First-principles data

BeSnN2 in Pna21, no. 33; DFT-r2SCAN; enthalpy of formation: -0.45 eV/atom